formula  symmetry  system  method  remark  result  observed
B2 Be5 Ca4 N8  P1  spin polarisation off  DFT-PBE  -  density 2.74 g/cm³; cohesive energy 5.31 eV/atom  -
H5 Rh1 Sr2  P4/nmm  -  r²SCAN+rVV10  -  formation energy -0.7 eV/atom  -
F15 Tc2 V3  C2  -  r²SCAN+U  -  density 3.45 g/cm³; energy above competing phases 19 meV/atom; states at Fermi level 0.11 per eV per atom  -
Cr1 Cs1 F6 Mn1  Imma  -  a study of an altermagnet's splitting in HSE06 (with r²SCAN+U's k-mesh correction)  from a coarse k-mesh  mean altermagnetic splitting in HSE06 0.028 eV  -
Na1 O6 Sb1 Te1  R3  -  DFT (r2SCAN)  -  shear modulus 17.4 GPa; Young's modulus 47.3 GPa  -
hawleyite (cadmium sulfide)  -  -  G0W0 with the Wannier-Mott model (from r²SCAN)  with the Wannier-Mott model standing in for that equation  theoretical optical gap by G0W0 and the Bethe-Salpeter equation 2.31 eV  band gap = 2.4 eV (sphalerite)
Be1 O4 Sc1 Y1  Pnma  -  DFT (r2SCAN)  -  formation energy -3.5 eV/atom  -
La2Ru2I  P63/mmc  -  r²SCAN+rVV10  the magnetic order is undecided  largest atomic moment 0.63 μB; magnetisation 0.11 T; size of the spin polarisation at Fermi level 22 %; lead of parallel spins over the best other order 1 meV per magnetic atom  -